DFT results

At the PET-MAD-S 1.6 (machine-learned potential) level, rocksalt YAs shows a longitudinal speed of sound in a polycrystal of 5.138 km/s, a transverse speed of sound in a polycrystal of 3.090 km/s and an elastic Debye temperature of 349.6 K.